compound  system  method  defect formation energy [eV]
filled skutterudite BaOs₄Sb₁₂  neutral Sb monovacancy, 34-atom cell, from the pure elements  DFT-r2SCAN  2.6